Computed values

| Crystal | Symmetry | System | Functional | Remark | Result |
|---|---|---|---|---|---|
| H-covered Si0.75Ge0.25(001)-2×1, strained to the lattice of Si (−1.0%) | - | reaction H* + H* → H2(g) (recombinative desorption) at neighbouring atoms of two dimers in one row (Ge-H and Ge-H), 2.36 nm² cell | RPBE//r²SCAN+rVV10 | r2SCAN+rVV10 missed its lab check on barriers; one random arrangement of the alloy | activation barrier 1.40 eV; reverse barrier (from the adsorbed products) -0.02 eV; overall barrier (largest rise from any state to a later one, desorption included) 1.42 eV |
| gas-phase dissociative electron attachment e⁻ + HfCl3(OPh) → HfCl2(OPh) + Cl⁻ | - | - | r²SCAN-D4//ωB97X-D3(BJ) | not checked against measurements | thermochemical threshold energy at 0 K 1.71 eV |
| Al self-diffusion along the Σ3 (111)[1-10] symmetric tilt grain boundary in fcc Al | - | - | r²SCAN | this method missed its lab check | activation energy including any defect formation (along [1-10]) 1.43 eV; activation energy including any defect formation (along [11-2]) 1.43 eV; activation energy in the easiest direction minus the bulk's -0.09 eV |
| orthorhombic Hf0.5Zr0.5O2 MIM structure (W(001) electrodes, O excess of 6.0 atoms/nm²) | - | W atom (bonded to 1 H at 2.02 Å, 1 O at 2.05 Å and 8 W at 2.62 to 3.43 Å; bonded to the added H; in the electrode's outer plane that the polarization points towards) at H on O's site (1.1 Å outside the electrode's outer plane that the polarization points towards) in a stack | PBEsol ΔSCF on r²SCAN geometries | atoms' shifts narrowly missed their lab check; one small model of the interface; the stack has a lower, rebuilt form; includes a wider rearrangement of the stack | core-level W 4f binding-energy shift (relative to the same atom without the defect) -0.41 eV; initial-state part of the W 4f shift (relative to the same atom without the defect) -0.43 eV; final-state (screening) part of the W 4f shift (relative to the same atom without the defect) 0.02 eV |
| clean W(110) surface | - | (cyclopentadienyl)tris(dimethylamido)hafnium adsorbed on a full inhibitor layer of 1,3-dimethylimidazol-2-ylidene (bound by IMe → C5H7N2* + ½ H2; 3.4 per nm²), less one molecule per cell,, in-plane cell area 1.48 nm² | transition-state theory on optB88-vdW//r²SCAN+rVV10 | not checked against measurements; its electronic state is in doubt; with estimated vibrations | Arrhenius activation energy of molecular desorption (250 °C) 1.05 eV; log10 of the rate constant of molecular desorption in s⁻¹ (150 °C) 6.5; log10 of the rate constant of molecular desorption in s⁻¹ (250 °C) 9.0; log10 of the rate constant of molecular desorption in s⁻¹ (350 °C) 10.6 |
| gas-phase reaction Hf(NMe2)3(NEt2) → Hf(NHEt)(NMe2)3 + C2H4 | - | - | CCSD(T)//PBE0-D3(BJ) | not checked against measurements | activation enthalpy at 298 K (one step) 273.8 kJ/mol |
| non-crystalline Si3N4 with 4.3 surface NH2 and 4.3 surface NH per square nanometer | - | reaction N-H* + HfCl4 → N-HfCl3* + HCl at a full inhibitor layer of trichloro(propyl)silane (bound by Si(nPr)Cl3 + H* → SiC3H7Cl2* + HCl; 2.6 per nm²), supercell area 1.16 nm², p_gas = 10 Pa | transition-state theory on ωB97M-V//r²SCAN+rVV10 | not checked against measurements; an unconfirmed saddle; its edge-sharing tetrahedra may be unusually reactive; one patch of a glass that a learned potential made; the slab has a lower form; with estimated vibrations | Arrhenius activation energy of the reaction from the adsorbed state (250 °C) 2.08 eV; log10 of the rate constant of the reaction from the adsorbed state in s⁻¹ (250 °C) -6.9; log10 of the reverse rate constant in s⁻¹ (250 °C) 2.3; log10 of the reaction probability per collision (250 °C) -18.2 |
| gas-phase dissociation GaCl3(CO)⁻ → GaCl2(CO)⁻ (as loosely held pieces) + Cl | - | - | ωB97M-V//ωB97X-D3(BJ) | not checked against measurements | dissociation energy at 0 K 2.99 eV |
| Nb(110) with 3.3 F per nm² on its terrace | - | etch step *NbOF + *F → NbOF2(g) (the Nb is an adatom, and takes F from the terrace), 1.23 nm² cell | rev-vdW-DF2//r²SCAN+rVV10 | not checked against measurements; its electronic state is in doubt; the open-shell product is less sure; the product is barely a minimum | desorption energy of the gaseous product 3.88 eV |
| bare Ge(100), with buckled dimers (p(2×2)) | - | Si atom (in Cl3Si; bonded to 3 Cl, and to Ge of the surface) of reacted SiCl4 (split into Cl3Si (on Ge) and Cl (on Ge)), coverage 0.78 per nm² | PBEsol ΔSCF on r²SCAN+rVV10 geometries | not checked against measurements; other products may be lower | core-level Si 2p3/2 binding-energy shift (relative to Si bonded to 4 Cl in gaseous SiCl4) -3.10 eV |
| non-crystalline In–Ga–Zn oxide with [In]:[Ga]:[Zn] = 3:1:2 | - | In atom (bonded to 5 O; 3.55 Å from the defect) at interstitial H (charge -1; as H on metal; nearest metals In at 1.7 Å, Ga at 2.9 Å, In at 3.0 Å, In at 3.4 Å and In at 3.4 Å) | r²SCAN | such values missed their lab check, which had only other elements; a learned potential made the glass; usually not the lowest form at this charge | quadrupole coupling C_Q of ¹¹⁵In 128 MHz; field-gradient asymmetry η 0.86 |
| antipolar Pbca Hf0.5Zr0.5O2 co-doped with 6.25% Al and 6.25% Y on the cation sublattice and charge-compensated by 3.12% vacancies on the O sublattice | - | relaxed lattice parameters and positions (zero stress), one Hf14Zr14Al2Y2O62 SQS, no configurational averaging | r²SCAN | not checked against measurements | energy relative to the polar Pca21 phase -14.2 meV per formula unit |
| Rh7Mg4P6 | Im-3m | after r2SCAN structural relaxation | r²SCAN + Boltzmann transport with a constant mean free path | this method missed its lab check | ordinary weak-field Hall coefficient at 295 K (negative if electron-like) 9.28 ×10⁻¹⁰ m³/C |
| amorphous oxide of In and Ga in the atomic ratio 1:2 | - | In atom (neighbours O at 2.06, 2.10, 2.11, 2.17 and 2.30 Å; nearest metal Ga at 2.92 Å; 4.73 Å from the defect) at an O vacancy (charge +1; the missing O was bonded to 2 In and 1 Ga; nearest metals Ga at 1.9 Å, In at 2.1 Å, In at 2.4 Å, Ga at 3.0 Å and Ga at 3.4 Å) | LAK on r²SCAN geometries | a learned potential made the glass; this form is never the stable one in HSE06 | net s spin on the atom (in its PAW sphere) 0.004 electrons; net p spin on the atom (in its PAW sphere) 0.003 electrons; net d spin on the atom (in its PAW sphere) 0.001 electrons |
| tetragonal P42/nmc Hf0.5Zr0.5O2 with Y substituting 6.25% of the cation sites and charge-compensating vacancies on 1.56% of the O sites | - | polar-phase (001) in-plane lattice, ε∥ = -2%, this phase in its lowest-energy epitaxial orientation, single quasirandom Hf15Zr15Y2O63 supercell | r²SCAN+rVV10 | not checked against measurements | mean optical permittivity 4.89 |
| surface-hydroxylated (-111)-oriented monoclinic HfO2 carrying 2.3 terminally bound and 2.3 bridged OH per nm² | - | reaction O-H* + HfCl4 → O-HfCl3* + HCl, supercell area 1.31 nm², p_gas = 10 Pa | transition-state theory on ωB97M-V//r²SCAN+rVV10 | r2SCAN+rVV10 missed its lab check on sticking probabilities; the saddle may be that of another motion; with estimated vibrations | log10 of the net rate per site in s⁻¹, ignoring competing reactions (150 °C) 2.1; log10 of the net rate per site in s⁻¹, ignoring competing reactions (250 °C) 4.0; log10 of the net rate per site in s⁻¹, ignoring competing reactions (350 °C) 4.1; log10 of the net rate per site in s⁻¹, ignoring competing reactions (450 °C) 4.0 |
| SiBrCl* → SiBr* + Cl* on the Si-terminated (10-11) surface of hexagonal MoSi2 | - | - | rev-vdW-DF2 | not checked against measurements | reaction energy (each species adsorbed separately) -0.48 eV |
| amorphous SiO2 with 4.1 OH per nm² | - | C atom (bonded to 3 H and C; C-C 1.53 Å; one of 2 alike) of intact adsorbed Hf(NEtMe)4, coverage 0.69 per nm² | r²SCAN ΔSCF on r²SCAN+rVV10 geometries | its lab check passed, but had no case like this; one small patch, and a learned potential made the glass; the surface is metastable, as it has a lower form; at best metastable, as a reacted form is lower | core-level C 1s binding energy (from the vacuum level of the adsorbate-free surface, calibrated to one measured line) 290.37 eV |
| an O vacancy near the interface of amorphous SiO2 on monolayer MoS2 | - | 2.5 Å into the amorphous SiO2 from interface 1, total charge 0, reaction: Si-Si + H2O → Si-OH + H-Si | HISS + transition-state theory with a kT/h prefactor | one path at one site in one model; not checked against measurements | log10 of the zero-point-corrected reverse rate per second (at 125 °C) -31.7; log10 of the zero-point-corrected reverse rate per second (at 400 °C) -13.2 |
| otherwise clean Si(001)-(2×1) surface | - | reaction SiH2* → SiH* + H* (decomposition of an adsorbed fragment; the group's H moves to a surface Si atom that is bonded to its site) bridging neighbouring atoms of two dimers in one row (Si and Ge), in-plane supercell area 2.36 nm² | HSE06-D3(BJ)//r²SCAN+rVV10 | r2SCAN+rVV10 missed its lab check on barriers; a state with two lone dangling bonds may have a lower, spin-polarized form | activation barrier 1.02 eV; reverse barrier 0.93 eV |
| hydrogenated amorphous silicon carbon nitride (SiCN:H) with 39 at.% H (model composition Si36N22C28H54) | - | reaction Si-N + HF → Si-F + H-N of one molecule with one Si-N bond, one site chosen for a low-lying TS, bond length 1.76 Å, attacked Si neighbors: 1 H + 1 N + 2 C, leaving N neighbors: 3 Si, angles to the bond: 106°, 117° | rev-vdW-DF2 on r²SCAN+rVV10 geometries | the same calculation in r2SCAN+rVV10 missed its lab check on reaction energies; the glass is a bond-switching model | reaction energy (from the free gas and the empty glass, negative if favourable) -1.10 eV |
| gaseous AlF3(NHMe2)⁻ | - | doublet, in loosely held pieces, anion of: (dimethylamine)trifluoroaluminium | ωB97X-D3(BJ) | the ion is at best metastable | Hirshfeld charge on the Al atom 0.19 e; least positive Hirshfeld charge on one F atom -0.38 e; most positive Hirshfeld charge on one F atom -0.35 e; Hirshfeld spin population on the Al atom 0.86; lowest Hirshfeld spin population on one F atom 0.04; highest Hirshfeld spin population on one F atom 0.05 |
| gaseous ZrCl3(NCO) | - | - | PBE0-D3(BJ) | - | Zr-Cl distance (centre to ligand) 2.323 Å; Zr-N distance (centre to ligand) 2.001 Å; intrinsic atomic orbital charge on the central Zr 1.36 e; Bader charge on the central Zr 2.44 e |
| cleavage of adsorbed CH3C(CH3)O into adsorbed CH3CCH3 and one O adatom on the Si-terminated (021) face of TiSi2 in the C49 structure (lattice constants ordered a < c < b) | - | - | RPBE//rev-vdW-DF2 | - | energy of the transition state relative to the gas-phase reactant 0.03 eV |